[DFT (r2SCAN)] w-aluminum nitride, pair made of substitutional Be on the Al site and substitutional Ge on the Al site, C1 geometry, q = +1: interatomic distance d_Be–N from the defect Be, averaged over 2 adjacent N atoms = 1.705 angstrom, net integrated spin magnetization = 1 μB